- formation of the NiO⁺/O⁻ ion pair in electron collisions with free NiO₂ molecules: PBE0-D3(BJ)//ωB97X-D3(BJ) (remark: not checked against measurements; a ground state's spin is unsure) thermochemical onset at 0 K 10.79 eV
- gas-phase ion-pair formation e⁻ + PH2(NHMe) → PH2⁻ + NHMe⁺ (rearranged) + e⁻: CCSD(T)//ωB97X-D3(BJ) (remark: not checked against measurements) thermochemical onset at 0 K 7.77 eV
- formation of the SnF₂⁺/Cl⁻ ion pair in electron collisions with free SnF₂Cl molecules: CCSD(T)//ωB97X-D3(BJ) (remark: not checked against measurements) thermochemical onset at 0 K 9.12 eV
- H-atom loss on electron ionization of gaseous GeH(NH₂) (products: Ge(NH₂)⁺ + H + 2 e⁻): ωB97M-V//ωB97X-D3(BJ) (remark: not checked against measurements) thermochemical onset at 0 K 9.68 eV
- the gas-phase dissociative ionization e⁻ + InMe(Me-amd) → In(Me-amd) + CH3⁺ + 2 e⁻, Me-amd: N,N'-dimethylacetamidinato: ωB97M-V//ωB97X-D3(BJ) (remark: not checked against measurements) thermochemical onset at 0 K 10.67 eV
- formation of the SiBr₃SiBr₂⁺/Br⁻ ion pair in electron collisions with free Si₂Br₆ molecules, parent molecule: hexabromodisilane: PBE0-D3(BJ)//ωB97X-D3(BJ) (remark: not checked against measurements) thermochemical onset at 0 K 7.84 eV
- the gas-phase dissociative electron attachment e⁻ + SiHFCl2 → SiHFCl⁻ + Cl: ωB97M-V//ωB97X-D3(BJ) (remark: not checked against measurements) thermochemical onset at 0 K 2.78 eV
- gas-phase reaction e + SiH₃(SH) → SiH₂(SH) + H⁺ + 2e: B2GP-PLYP-D3(BJ)//ωB97X-D3(BJ) (remark: not checked against measurements) thermochemical onset at 0 K 17.30 eV
- gas-phase reaction e + PO(OH)₂ → P(OH)₂ + O⁺ + 2e: r2SCAN-D4//ωB97X-D3(BJ) (remark: not checked against measurements) thermochemical onset at 0 K 19.28 eV
- O-atom loss on electron ionization of gaseous CrOCl₃ (products: CrCl₃⁺ + O + 2 e⁻): B2GP-PLYP-D3(BJ)//ωB97X-D3(BJ) (remark: not checked against measurements; spin-contaminated) thermochemical onset at 0 K 13.67 eV
- gas-phase dissociative ionization e⁻ + Mo(PhEt)(CO)3 → Mo(CO)3 + PhEt⁺ + 2 e⁻, PhEt: ethylbenzene: PBE0-D3(BJ)//ωB97X-D3(BJ) (remark: not checked against measurements) thermochemical onset at 0 K 11.19 eV
- gas-phase ion-pair formation e⁻ + AlH3(NHMe2) → AlH3⁻ + HNMe2⁺ + e⁻: PBE0-D3(BJ)//ωB97X-D3(BJ) (remark: not checked against measurements) thermochemical onset at 0 K 8.92 eV